* Cd₂Zn₃S₃Se₂ [Imm2, orthorhombic], biaxial ε∥ = +1%, (010) plane: MACE-MPA-0+D3(BJ) (machine-learned potential) E_strain 1.554 meV per atom, avg. in-plane stress (+ = tension) 1.079 GPa